compound & symmetry & theory & mean Bader basin volume (La) [Å³] & mean Bader basin volume (As) [Å³] & mean Bader basin volume (Te) [Å³] \\
\hline
AsLa$_5$Te$_4$ & I4/mmm, no. 139 & r2SCAN+rVV10 & 24.5 & 38.2 & 42.0 \\